DFT results

| compound | space group | method | elastic constant C11 [GPa] | elastic constant C12 [GPa] | elastic constant C13 [GPa] | elastic constant C22 [GPa] | elastic constant C23 [GPa] | elastic constant C33 [GPa] |
|---|---|---|---|---|---|---|---|---|
| ScTa2NbC4 | No. 10 | r2SCAN | 566 | 137 | 157 | 570 | 158 | 544 |